Computed values

Calculations on tetragonal CaPt2Zn2 [I4/mmm, #139] with r2SCAN yield a mean Bader basin volume (Ca) of 13.6 Å³, a mean Bader basin volume (Pt) of 24.7 Å³ and a mean Bader basin volume (Zn) of 14.4 Å³.
Calculations on Ba6MgAg5 [Cmmm] with r2SCAN yield a states at the Fermi level per eV per atom of its element (Ba 5d) of 1.36 and a states at the Fermi level per eV per atom of its element (Ag 4d) of 0.041.
Calculations on tetragonal Sc4Ru5Ga [P4/mmm, #123] with r2SCAN yield an electrons per atom (filled shells, Ga 4p) of 2.1 and a band centre from the Fermi level (filled shells, Ga 4p) of -3.32 eV.
With r2SCAN, we obtain for monoclinic Ba3Sr2Ag2 [C2/m, #12] a mean Bader charge (Ba) of 0.81 e, a mean Bader charge (Sr) of 0.62 e and a mean Bader charge (Ag) of -1.84 e.